DFT results

DFT-r2SCAN gives Y5Te (P4/mmm) a ΔHf of -0.4 eV per atom.
DFT-HSE06 gives IrRhPd (P-3m1) (remark: doubtful: it includes the strain energy of another functional's geometry) a ΔHf of 0.0 eV per atom.
PET-MAD-S 1.6 (machine-learned potential) gives AgF3 (Pnma) a ΔHf of -1.2 eV per atom.
PET-OMat-S (machine-learned potential) predicts that a 2D form of TaSnPt2Se8 (Pm) (1L) (remark: doubtful: it includes the strain energy of another functional's geometry) has a ΔHf of -0.4 eV per atom.
SevenNet-0 (machine-learned potential) predicts that PrCo2Si2 (I4/mmm) has a ΔHf of -0.8 eV per atom.
LAK gives In2AsSb (Pmc2_1) (remark: doubtful: it includes the strain energy of another functional's geometry) a ΔHf of -0.4 eV per atom.
DFT-HSE06 gives Na3AgAu2C6 (C2/m) a ΔHf of 0.3 eV per atom.
LAK gives SnPb2CdS4 (P4/mmm) (remark: doubtful: it includes the strain energy of another functional's geometry) a ΔHf of -0.6 eV per atom.
optB86b-vdW gives InAl4PAs4 (Cm) (remark: doubtful: it includes the strain energy of another functional's geometry) a ΔHf of -0.4 eV per atom.
MS0 gives Na3Sr3AsSb2 (P-62m) a ΔHf of -0.9 eV per atom.
MACE-MPA-0 (machine-learned potential) gives Ca2H3Br (P-3m1) a ΔHf of -1.0 eV per atom.
DFT-HSE06 predicts that PtAg2Cu3 (Pmmm) (remark: doubtful: it includes the strain energy of another functional's geometry) has a ΔHf of 0.0 eV per atom.
PET-OMAD-S (machine-learned potential) gives In3Ga2AlN3As3 (Cm) a ΔHf of -0.1 eV per atom.
DFT-PBEsol gives Ge5SiC2 (Pm) a ΔHf of 0.5 eV per atom.
vdW-DF2 predicts that Y2SiS (I41/amd) has a ΔHf of -1.5 eV per atom.
DFT-HSE06 predicts that BaRh2GaAs (I4mm) (remark: doubtful: it includes the strain energy of another functional's geometry) has a ΔHf of -1.0 eV per atom.